{"formula": "HfTi2VS8", "sg": "Pmmm, no. 47", "case": "+1% biaxial strain in the (100) plane", "xc": "PBE", "largest atomic spin magnetic moment [Bohr magnetons]": 0.902, "total energy per atom referenced to zero strain [meV/atom]": 1.091, "mean biaxial stress (tension positive) [GPa]": 1.124}
{"formula": "CaS3", "sg": "Pmm2, no. 25", "xc": "PBE", "remark": "doubtful: it includes the strain energy of another functional's geometry", "enthalpy of formation [eV per atom]": -0.81}
{"formula": "HfZr3O8", "sg": "Amm2", "xc": "rSCAN", "remark": "doubtful", "hole conductivity effective mass (directional harmonic mean) [m0]": 1.653}
{"formula": "FeCoNi2", "sg": "Pmm2, no. 25", "xc": "PBE", "magnetic moment [μB/atom]": 1.37}
{"formula": "GaYN2", "sg": "P-4m2, no. 115", "xc": "PET-OMat-S (machine-learned potential)", "mean atomic volume [Å³/atom]": 15.0}
{"formula": "WSSe", "case": "sheet", "xc": "PBEsol", "mean nearest-neighbor separation [angstrom]": 2.455, "distance between the outermost atomic planes [angstrom]": 3.339, "cell parameter a [angstrom]": 3.174, "mean distance between the tungsten site and the 6 closest atoms [angstrom]": 2.480}
{"formula": "Mg2CrCo5B2", "sg": "P4/mbm, no. 127", "xc": "PBE", "cell parameter a [angstrom]": 8.784, "lattice constant c [angstrom]": 2.759}
{"formula": "SnMgO2", "case": "2D sheet, -2% biaxial strain in its plane", "xc": "GLLB-SC", "conduction-band effective mass [m0]": 0.67}
{"formula": "Mg2YNbO6", "sg": "Cc, no. 9", "xc": "r2SCAN", "enthalpy of formation [eV per atom]": -3.16}
{"formula": "Sc3BiO6", "sg": "R3", "xc": "GW (G0W0 from PBE)", "calculated Eg^dir [eV]": 4.111}
{"formula": "InAl5P6", "sg": "Pmm2, no. 25", "xc": "PET-MAD-S 1.6 (machine-learned potential)", "bulk modulus B0 [GPa]": 77}
{"formula": "NaY3S3TeSe", "sg": "P-6, no. 174", "xc": "HSE06@PBE", "calculated Eg^dir [eV]": 2.161}
{"formula": "Li2Ag4O3", "sg": "P-3m1, no. 164", "case": "at 8 GPa", "xc": "PBEsol", "electronic density of states near the Fermi level (within about 0.2 eV) [states/eV per atom]": 0.450}
{"formula": "Ga3AlN4", "sg": "R3m", "xc": "PBE", "mean atomic volume [Å³/atom]": 11.6}
{"formula": "HfTiZr2S8", "sg": "C2/m", "xc": "RPBE", "remark": "doubtful: it includes the strain energy of another functional's geometry", "enthalpy of formation [eV per atom]": -1.42}
{"formula": "Ge3Si", "sg": "P-4m2, no. 115", "xc": "PBE", "lowest ω_opt(Γ) (< 0 if imaginary) [cm⁻¹]": 85.99}